Computed values

Within r²SCAN molecular dynamics, the recoil ejection of Mo from the surface of monolayer MoS$_{2}$ with F substituting for S at 1.4 per nm² (kick along the outward normal to Mo, 5 Mo-S and 1 Mo-F bonds to the surface, 1.58 Å below the highest atom, 1.40 nm² cell at 0 K) (remark: not checked against measurements; it probably has to squeeze past another atom; from the kinematics of one elastic head-on hit from behind, so not a sputtering threshold) is found to have a lowest helium ion kinetic energy that can impart the threshold recoil of 111 eV, a lowest neon ion kinetic energy that can impart the threshold recoil of 29.8 eV, a lowest argon ion kinetic energy that can impart the threshold recoil of 20.6 eV, a lowest krypton ion kinetic energy that can impart the threshold recoil of 17.2 eV, a lowest xenon ion kinetic energy that can impart the threshold recoil of 17.6 eV and a lowest primary electron energy able to impart the threshold recoil of 502 keV. the gas-phase protolysis W(NH2)3F3 + NH3 → W(NH2)4F2 + HF was studied in CCSD(T)//ωB97X-D3(BJ) (remark: the same calculation in ωB97M-V missed its lab check on activation energies; its basis overbinds saddles with such heavy atoms, so the barrier is probably too low), where its enthalpy of the singlet transition state relative to the separated reactants at 298 K equals 84.6 kJ mol⁻¹. MgCp2 adsorbed on fluorinated bixbyite Y2O3(111), with 3.1 bridging F per nm² (coverage 0.52 per nm², intact) was studied in RPBE-D3//r²SCAN+rVV10 (remark: not checked against measurements; partly dissociated, with a bond stretched by over 18%), where its E$_{ad}$ (negative values indicate attraction to the surface) equals -1.56 eV. Within HISS, C on N's site near the interface of SiO2 on the polar faces of GaN (3.9 Å into the GaN from interface 1, the Ga face, (0001), of GaN against SiO2) (remark: one site in one model; shallow levels aren't counted) is found to have a stable charge state q at E$_{F}$ = E$_{V}$ (GaN) of 1 e and an equilibrium charge state with E$_{F}$ at the conduction band edge of GaN of -1 e. A substitutional As dopant complexed with the C self-interstitial in cubic diamond (C) (charge 0, spin 1/2, about Cs symmetry, nucleus: As with 5 C at 1.79 to 2.01 Å, part of the defect, 2.41 Å from the atom with the most spin) was studied in DD-PBE0 on HSE06 geometries (remark: its atoms moved far from the named sites), where its ⁷⁵As nuclear quadrupole coupling constant equals -36.8 MHz and its site spin magnetisation (Voronoi-cell integration) equals 0.004 electrons. An O atom (bonded to 3 Ga; 3.31 Å from the defect) at an O vacancy holding one H (charge +1; as H on metal; the missing O was bonded to 3 Ga; nearest metals Ga at 1.7 Å, Ga at 2.1 Å, Ga at 2.3 Å, Ga at 3.3 Å and Ga at 3.3 Å) in amorphous Ga2O3 was studied in HSE06 on r²SCAN geometries (remark: such values missed their lab check; a learned potential made the glass), where its ¹⁷O quadrupole coupling constant (C_Q) equals 5.90 MHz. Be-site Li complexed with a vacant Be site in α-BeO (charge-state-specific ground-state geometry) was studied in DD-r²SCAN (remark: the pair may not be bound; not checked against measurements), where its relaxation volume ΔV$_{rel}$ of the -2 charge state, Fermi energy at the valence band edge equals 9.0 Å^3, its trace of the relaxation volume tensor for q = -2, E$_{F}$ at the CBM equals -7.3 Å^3, its strain derivative of the defect formation energy, dE_f/dε, for biaxial tension in the (001) plane, q = -2, E$_{F}$ at the VBM equals -418 meV/% and its strain derivative of the defect formation energy under uniaxial tension along [100], charge state -2, Fermi level at the VBM equals -157 meV/%. Within HSE06-D3(BJ)//r²SCAN+rVV10, the reaction Ga* + 3 F* + 3 HBr(g) → GaBr3(g) + 3 HF(g) at the added Ga atom (originally bonded to 6 F) on GaF$_{3}$(01$\bar{1}$2) with an extra GaF$_{3}$ formula unit (periodic surface cell, 2.01 nm² in area) (remark: r2SCAN+rVV10 missed its lab check on which materials etch) is found to have an energy of the overall reaction per atom removed of 0.67 eV. Within r²SCAN, a Ga atom (bonded to 4 O at 1.83 to 1.85 Å) in amorphous In-Ga-Zn oxide (In:Ga:Zn = 2:3:1) (defect-free, quenched sample 6) (remark: such values missed their lab check; a learned potential made the glass) is found to have a C_Q (e²qQ/h) of ⁷¹Ga of -8.6 MHz and a η (EFG) of 0.53. gaseous RuH (name: ruthenium monohydride) was studied in binary-encounter-Bethe (BEB) theory on G0W0 levels//ωB97X-D3(BJ) (remark: not checked against measurements), where its total EI cross section (50 eV) equals 8.00 Å², its total EI cross section (70 eV) equals 8.10 Å², its total EI cross section (100 eV) equals 7.73 Å², its total EI cross section (200 eV) equals 6.09 Å², its total EI cross section (500 eV) equals 3.59 Å² and its total EI cross section (1000 eV) equals 2.18 Å². Within r²SCAN+rVV10 on rescaled rev-vdW-DF2 geometries, O penetration into hexagonal MoSi$_{2}$ through its Si-terminated (10$\bar{1}$1) surface (θ_O = 5.6 nm⁻² (4 atoms/cell), least-bound atom, IS: lowest subsurface minimum at depth ≤ 2.15 Å, FS: lowest minimum at depth 2.15–4.3 Å, rest of the adlayer still adsorbed) (remark: not checked against measurements; not the effective barrier, as the route passes a lower minimum that would trap the atom) is found to have a transition-state energy relative to the initial state, excluding zero-point energy of 1.86 eV. Within r²SCAN+rVV10, one triplet O2 molecule in Nb$_{2}$O$_{5}$ (amorphous) (at one cell's bottleneck, in a ring of 8 Nb and 8 O atoms, centred 1.94 Å from the nearest atom of the undisturbed glass, closest contact O to O 2.37 Å) (remark: not checked against measurements; a learned potential made the glass; bonds of the glass change; the search can miss sites where the gas takes an electron or reacts; a lower path may be missing; counted from a lower form of the glass) is found to have a diffusion energy barrier ΔE$_{diff}$ (top of the easiest pathway through the glass, with the lowest-energy site as zero) of 1.94 eV. Within r²SCAN, V_WV_Si in WSi$_{2}$ (I4/mmm, no. 139) (remark: this method missed its lab check on diffusion in compounds; uses lower magnetic states in which it wasn't relaxed; may not be converged with the cell's size) is found to have an effective energy of formation of the defect at 300 °C, stoichiometric crystal of 3.47 eV. Within rev-vdW-DF2, the band of the C-H stretch of CH bonded to two C and Co (5 modes per cell) at the reacting site after the step CoCp(CO)2 → Co(C5H5)(CO)* + CO* on Ir(111) (clean) (computational cell 1.0 nm² in area) (remark: not checked against measurements; the product may have lower forms) is found to have a per-cell infrared absorption intensity for light polarized normal to the surface of 0.2 km/mol. Ti-site Tc in rutile (TiO$_{2}$) (total spin moment of 2 μB in the +1 charge state and 3 μB in the 0 charge state) was studied in HISS (remark: depends on the cell's size; this method missed its lab check), where its transition level ε(+1/0) measured from the VBM equals 1.62 eV and its transition level ε(+1/0) measured down from the CBM equals 2.54 eV. The ligand transfer O* + SOCl2 → O-SOCl* + Cl*, which hands Cl to a top Ni atom (originally bonded to 5 O) on clean NiO(100) (periodic surface cell, 1.38 nm² in area) was studied in HSE06-D3(BJ)//r²SCAN+rVV10 (remark: not checked against measurements; a higher saddle may lie on the way; the saddle covers only a later part of the step; the saddle covers only part of the step; the saddle may be that of another motion), where its activation energy of the reverse reaction equals 0.12 eV. Be (P6$_{3}$/mmc, no. 194) (under (10$\bar{1}$0)[$\bar{1}$2$\bar{1}$0] shear, all other stress components relaxed) was studied in r²SCAN, where its strain energy at 1.4% shear strain equals 0.7 meV per atom, its strain energy at 3.5% shear strain equals 4.4 meV per atom, its strain energy at 7% shear strain equals 17.1 meV per atom, its strain energy at 10.5% shear strain equals 36.5 meV per atom, its strain energy at 12.2% shear strain equals 48.0 meV per atom and its strain energy at 14% shear strain equals 60.2 meV per atom. a SrTiO$_{3}$–SrZrO$_{3}$ perovskite superlattice with (110) orientation (monoclinic Pc, 2:2 cation planes per period, zero-stress geometry) was studied in DD-PBE0 on r²SCAN+rVV10 geometries (remark: not checked against measurements), where its computed E$_{gap}$ equals 4.47 eV. TiC (210) (Fm$\bar{3}$m, no. 225) (15.5 Å slab model cleaved along a stepped path, 4.33 Å by 9.68 Å cell, Ti atom 0.08 Å deeper than the atom nearest the vacuum on one side) was studied in r²SCAN (remark: may depend on the slab's thickness), where its partial charge from Bader analysis equals 1.67 e and its nearest Ti–C separation equals 1.964 angstrom. Within rev-vdW-DF2, HCOO adsorbed on Mo(110) with a precoverage of 3.6 PF$_{3}$ nm⁻² (slab area 1.12 × 10⁻¹⁴ cm² per cell) is found to have a net Bader charge of the adsorbate of -1.19 e, a ΔΦ (after minus before adsorption) of 0.12 eV and a highest unscaled harmonic adsorbate frequency ω$_{max}$ of 3030 cm-1. Within HSE, regular Si–Si pair bond in the near-interface region of Si$_{4}$O$_{5}$N$_{2}$ on Si(001) (distance to interface 2 = 0.1 Å, in a-Si$_{4}$O$_{5}$N$_{2}$, nearest neighbors 1 × N, 3 × Si) (remark: one site in one model) is found to have a shortest distance across the site, Si-Si (charge state 0) of 2.27 Å. the reaction Si3H8* → SiH3SiH2* + SiH3* on Ni-terminated δ-Ni2Si(100) (axes b < a < c) precovered with 5.7 Cl per nm² (slab area 1.05 × 10⁻¹⁴ cm² per cell) was studied in optB88-vdW//rev-vdW-DF2 (remark: not checked against measurements; an adsorbed state may be short-lived; it may split as it lands; the layer rearranges into a higher form than its reference, and a lower one may exist; an adsorbate has partly split), where its energy of reaction with all species adsorbed separately equals -1.34 eV. Within HSE06 on r²SCAN geometries, an H atom (of a hydroxyl; nearest O at 0.987 and 1.75 Å; its O has Zn at 2.09 Å (which has 4 O), In at 2.19 Å (6 O), In at 2.36 Å (6 O)) at interstitial H (charge -1; as a hydroxyl; nearest metals Zn at 2.5 Å, Ga at 2.7 Å, In at 2.7 Å, Zn at 2.7 Å and In at 2.9 Å) in amorphous mixed oxide of indium, gallium and zinc in the atomic proportions 3:1:1 (remark: such values missed their lab check, which had only other elements; a learned potential made the glass; it may ionize in a larger cell; metals trap two of the electrons, and in HSE06 such forms are almost never as stable as charge +1) is found to have a C_Q(²H) of 0.230 MHz and a η (EFG) of 0.06. an O vacancy near the interface of Al2O3 on As-terminated GaAs(001) (2.5 Å into the amorphous Al2O3 from interface 1, the upper As-terminated (001) face of GaAs against Al2O3, at a site bonded to 3 Al) was studied in HSE (remark: one site in one model; one charge is only metastable; a lower structure may be missing; this method missed its lab check), where its ε(+2/0) − E$_{VBM}$, a-Al$_{2}$O$_{3}$ equals 3.44 eV and its E$_{c}$ − E(+2/0), amorphous Al$_{2}$O$_{3}$ equals 1.99 eV.